The point defect Ti_In in In₂Ga₂PAs₃ [Amm2] (1 in 8) was studied in DFT-PBEsol, where its ΔE_sub equals 0.21 eV.
Within DFT-r2SCAN, the point defect Ta_Mo in YMoN₃ [C2/c] (1 in 8) is found to have a total spin moment per cell of 1 μB and a largest local magnetic moment (spin contribution) of 0.534 μB.
Within DFT-HSE06, the neutral point defect v_Ta (site 2 of 2) in HfTa₄Nb₂C₇ [C2/m] (28-atom cell) is found to have a density of states within about 0.4 eV of the Fermi energy of 0.207 states/eV per atom.
Within AM05, Pb₃ZrTiSnO₉ [Cm] is found to have a reciprocal of the direction-averaged inverse hole effective mass of 0.721 mₑ.
Within DFT-HSE06, Ge₄S₂SeTe (112̄0) [R3m] (5.9 Å film) is found to have a surface energy of 0.26 J/m^2.
Within DFT-r2SCAN, K substituting for Sr in SrP4 [P-1] (1 in 6) is found to have a ΔE_sub of 2.23 eV.
Within GAM, MgZrZn₂ (110) [Fm3̄m] (16.1 Å film) is found to have a density of states within about 0.2 eV of the Fermi energy of 0.463 states/eV per atom.
The point defect Fe_Ge in AgGeSiP₃ [Cm] (16.7% Fe) was studied in DFT-r2SCAN, where its density of states within about 0.4 eV of the Fermi energy equals 0.143 states/eV per atom, its spin polarisation near the Fermi level equals -8.86 %, its total spin moment per cell equals 3.323 μB and its largest local magnetic moment (spin contribution) equals 2.899 μB.
AgAu7Sn8Sb8 [P1] was studied in optPBE-vdW (remark: doubtful: it includes the strain energy of another functional's geometry), where its formation energy referenced to the Pbca phases of AuSnSb and AgSnSb equals 4.908 meV atom⁻¹.
Within MS-PBEl, LaIr2Ga2 [P4/nmm] is found to have a density of states within about 0.2 eV of the Fermi energy of 0.444 states/eV per atom.
The neutral point defect v_Rh (site 1 of 3) in Sr₂Rh₄AgSn₃ [P4̄m2] (30-atom cell) was studied in DFT-PBEsol, where its density of states within about 0.4 eV of the Fermi energy equals 0.532 states/eV per atom.
Sr₅N₂S₂ [C2/m] was studied in DFT-PBEsol, where its θD from the mean sound velocity equals 292.0 K.
Within DFT-HSE06, Nb₂ZnAl₃ (101̄0) [P6₃/mmc] (4.4 Å film) is found to have a calculated E_gap of 0.00 eV.
The neutral point defect v_In (site 5 of 7) in In₇AlAs₈ [R3m] (48-atom cell, from the pure elements) was studied in DFT-r2SCAN (remark: doubtful), where its E_f equals 3.84 eV.
Within DFT-HSE06, MnPd₄ [I4/m] (remark: not the ground state) is found to have a density of states within about 0.2 eV of the Fermi energy of 0.390 states/eV per atom, a spin polarisation near the Fermi level of -55.68 % and a largest local magnetic moment (spin contribution) of 4.457 μB.
The point defect Sc_Cu in PtCu₃ [Pm3̄m] (1 in 24) was studied in DFT-PBEsol, where its density of states within about 0.4 eV of the Fermi energy equals 0.369 states/eV per atom.
AuCuSi₂ [P2/m] was studied in HISS, where its density of states within about 0.4 eV of the Fermi energy equals 0.108 states/eV per atom.
Within DFT (LDA), FeCo₃Ni₈ (101̄0) [P3̄1m] (7.4 Å film) is found to have a density of states within about 0.2 eV of the Fermi energy of 1.346 states/eV per atom, a spin polarisation near the Fermi level of -79.95 % and a largest local magnetic moment (spin contribution) of 2.598 μB.
Within rSCAN, the (110) surface of chalcopyrite CuGaSe2 [I-42d] (5.9 Å film) (remark: doubtful: it includes the strain energy of another functional's geometry) is found to have a surface energy of 0.40 J/m^2.
Within DFT-PBEsol, the neutral point defect v_Te (site 5 of 5) in a sheet of In₂Ga₄Te₅Se (36-atom cell) (remark: doubtful) is found to have a VBM depth below vacuum of 5.17 eV.
Li₂Ba₂SbBi [P6̄m2] was studied in DFT-PBEsol, where its wavenumber of the lowest-lying optical phonon at the Brillouin zone centre (negative if imaginary) equals 57.04 1/cm.
Within GAM, RuNi₂Cu [R3m] (remark: doubtful) is found to have a magnetic moment per atom of 0.44 Bohr magnetons per atom.
Within DFT (LDA), Tl2PtCl5Br [I4mm] (remark: doubtful) is found to have a reciprocal of the direction-averaged inverse hole effective mass of 1.424 mₑ.
Within DFT-HSE06, Sc4CuAuAg6 [I4mm] is found to have a density of states within about 0.4 eV of the Fermi energy of 0.290 states/eV per atom.